Ag₃Pd₃Sc₂ (P6₃/mmc, No. 194) was studied in r²SCAN, where its smallest silver–silver separation d_min equals 2.81 Å, its d_NN(Pd–Ag) equals 2.86 Å and its d_NN(Sc–Pd) equals 2.87 Å.
Within r²SCAN, Pt₃PdLa₂As₄ (P-4m2, No. 115) is found to have a theoretical band gap of 0.00 eV.
MgSr₃H₈ (P6₃mc, No. 186) was studied in r²SCAN, where its mean atomic volume equals 12.8 Å³/atom.
Ag₂BaSe₂ (I4₁/amd, No. 141) was studied in r2SCAN+rVV10, where its m_n* parallel to the (001) plane equals 0.86 m₀ and its electron effective mass along the c axis equals 0.21 m₀.
Within r²SCAN, Mg2Ag2Au (C2/m) is found to have a lightness (L*) of 87, a CIE a* of 3, a CIELAB b* (+ yellow, − blue) of -1 and a CIELAB chroma C* of 3.
Within r2SCAN+U+rVV10, Sr2MnSnCl8 (P2/m) is found to have a m_e* (DOS) of 2.3 m₀, a conduction band effective density of states N_c at 300 K of 8.7e+19 cm^-3, an E(next same-spin CB) − E(lowest CB) of 0.21 eV, a m_h* of 1.5 m₀, a hole density-of-states effective mass of 1.8 m₀ and an effective density of states at the valence band edge at 300 K of 5.9e+19 cm^-3.
AlFe₅ (C2/m, No. 12) was studied in r²SCAN, where its 3d-projected electron count per Fe site in the occupied bands equals 6.8, its normalized first moment of the occupied Fe 3d projected density of states about E_F equals -2.37 eV, its 3p-projected electron count per Al site in the occupied bands equals 2.7 and its normalized first moment of the occupied Al 3p projected density of states about E_F equals -3.71 eV.
Zn₂Ni₄Y₃ (C2/m, No. 12) was studied in r²SCAN, where its K_0 equals 100 GPa.
CuCsIBr₆ (P1, No. 1) was studied in r2SCAN+rVV10, where its 5p-projected electron count per Cs site in the occupied bands equals 6.0, its occupied Cs 5p band center relative to the valence band maximum equals -6.87 eV, its 3d-projected electron count per Cu site in the occupied bands equals 9.4, its occupied Cu 3d band center relative to the valence band maximum equals -1.99 eV, its 5p-projected electron count per I site in the occupied bands equals 4.2 and its occupied I 5p band center relative to the valence band maximum equals -3.68 eV.
NbNaRb₂Se₄ (Fddd, No. 70) was studied in r2SCAN+rVV10, where its effective mass of electrons equals 1.60 m₀.
Within r²SCAN, double perovskite NbAlCa₂O₆ is found to have an effective electron mass at 14° to the ab-plane normal of 1.6 m₀, an electron effective mass along b of 2.2 m₀ and a m_e* (14° from [100]) of 2.5 m₀.
Within r2SCAN+rVV10, Ga₂SbOCl₇ (P2₁/m, No. 11) is found to have a 5p-projected electron count per Sb site in the occupied bands of 1.6, an occupied Sb 5p band center relative to the valence band maximum of -2.89 eV, a 2p-projected electron count per O site in the occupied bands of 4.9, an occupied O 2p band center relative to the valence band maximum of -3.13 eV, a 3p-projected electron count per Cl site in the occupied bands of 5.3 and an occupied Cl 3p band center relative to the valence band maximum of -1.46 eV.
Within r²SCAN, PbC₄O₄ (lead(II) squarate) (I4₁/amd, No. 141) is found to have a formation energy of -0.69 eV per atom.
Within r2SCAN+rVV10, TaTe₂Cl₂ (C2/m, No. 12) is found to have a hull distance of 121 meV atom⁻¹, an E_coh of 4.04 eV per atom, a mass density of 6.07 g/cm^3 and a formation energy with SOC of -0.842 eV per atom.
Within r²SCAN, SnGaInLa (Pmmm, No. 47) is found to have a spectral width of the hyperbolic regime of 0.00 eV and an average imaginary part of the interband relative permittivity (800–2500 nm) of 47.
Al₅AuPtSr (Imm2, No. 44) was studied in r²SCAN, where its lightness (L*) equals 79, its CIE a* equals 0.00, its CIELAB b* (+ yellow, − blue) equals -5 and its CIELAB chroma C* equals 5.
Within r2SCAN+U, Pu₂CuLiO₈ (Cmmm, No. 65) is found to have a theoretical band gap of 0.00 eV.
In₃Zn₂Sr₂ (Cmcm, No. 63) was studied in r²SCAN, where its 450 nm reflectance equals 62 %, its 550 nm reflectance equals 61 %, its 633 nm reflectance equals 58 % and its 650 nm reflectance equals 58 %.
La2AlSi (Amm2) was studied in r²SCAN, where its mean atomic volume equals 27.7 Å³/atom.
Sn₃Rh₄Sr₂As (P-4m2, No. 115) was studied in r²SCAN, where its C_abs/V of a small sphere in water (400–700 nm) equals 27 μm²/μm³ and its C_abs/V of a small sphere in water (700–1350 nm) equals 5.5 μm²/μm³.
ZnPdZr₂ (I4/mmm, No. 139) was studied in r²SCAN, where its mean atomic volume equals 18.3 Å³/atom.
Within r²SCAN, In₂Rh₄NiSc (P4/mmm, No. 123) is found to have a mean Bader basin volume V_Bader of Sc of 9.7 Å³, a mean Bader basin volume V_Bader of Ni of 11.7 Å³, a mean Bader basin volume V_Bader of Rh of 18.1 Å³ and a mean Bader basin volume V_Bader of In of 14.8 Å³.
Sc₃C₂Sb (P6₃/mmc, No. 194) was studied in r²SCAN, where its formation energy equals -0.73 eV per atom.
CeNiGe (P63/mmc) was studied in r²SCAN, where its hull distance equals 0.0 meV atom⁻¹, its E_coh equals 4.92 eV per atom and its mass density equals 7.80 g/cm^3.
Within r2SCAN+rVV10, Pt₅RhBa₁₂ (C2/m, No. 12) is found to have a K_0 of 15 GPa.
Within r²SCAN, Zn₄MgTh (P6/mmm, No. 191) is found to have a C_abs/V of a small sphere in water (400–700 nm) of 15 μm²/μm³ and a C_abs/V of a small sphere in water (700–1350 nm) of 4.7 μm²/μm³.
TlCr3O8 (P-3) was studied in HSE06, where its theoretical smallest valence-to-conduction band separation at the same k-point equals 3.17 eV and its theoretical band gap with SOC equals 3.04 eV.
Within r²SCAN, Sr2AgAuO4 (C2/m) is found to have an effective mass of holes in the b direction of 0.41 m₀, a m_h* at 2° from [10−1] of 1.1 m₀ and an effective hole mass along a direction tilted 28° from the normal to the a–b plane of 5.4 m₀.
Within r2SCAN+rVV10, Au4Sb2Te3 (C2/m) is found to have a mean Bader basin volume V_Bader of Au of 22.9 Å³, a mean Bader basin volume V_Bader of Sb of 22.8 Å³ and a mean Bader basin volume V_Bader of Te of 26.5 Å³.
Ni4Zn3Ga (Pmma) was studied in r²SCAN, where its bare conduction-electron plasma energy E_p equals 5.72 eV, its lowest of the three principal unscreened plasma energies equals 4.75 eV, its position of the lowest plasmon resonance equals 14.18 eV, its plasmonic quality factor −ε_1/ε_2 at 633 nm equals 0.50, its solar absorptance of an opaque sample equals 37 % and its luminous transmittance T_lum for a 10 nm thin film equals 36 %.
SrMgAgZn (R3m) was studied in r²SCAN, where its real part ε_1 of the complex permittivity for 633 nm light equals -9.9 and its imaginary part of the dielectric function at 633 nm equals 7.6.
C16H15NO2 (P-1) was studied in r2SCAN+rVV10, where its d_NN(C–H) equals 1.08 Å, its d_NN(C–O) equals 1.21 Å, its smallest carbon–carbon separation d_min equals 1.34 Å and its d_NN(C–N) equals 1.40 Å.